* As2 Mn1 Na1 [I4/mmm], at 1.5 GPa: GGA-PBEsol D(E) averaged from about 0.2 eV below to about 0.2 eV above EF 0.420 states/eV per atom, largest local spin magnetic moment μ_spin 2.375 μB
* manganese(III) sulfide (Mn2S3) [R-3c], at 1.5 GPa: DFT-LDA D(E) averaged from about 0.2 eV below to about 0.2 eV above EF 0.654 states/eV per atom, largest local spin magnetic moment μ_spin 1.935 μB